Calculations on BaMgSe2 (space group P4/mmm) with WC (remark: doubtful: it includes the strain energy of another functional's geometry) yield a mixing energy relative to MgSe and BaSe in the Fm$\bar{3}$m structure of 293.1 meV/atom.
Calculations on BaMg3Se4 (space group Pm-3m) with PBEsol (remark: doubtful: the cell and its end members may not have kept one structure) yield a mixing energy relative to MgSe and BaSe in the Fm$\bar{3}$m structure of 276.8 meV/atom.
Calculations on Ba3 Mg1 Se4 (space group Pm$\bar{3}$m) with PET-OMAD-S (machine-learned potential) (remark: doubtful: the cell and its end members may not have kept one structure) yield a mixing energy relative to MgSe and BaSe in the Fm$\bar{3}$m structure of 172.0 meV/atom.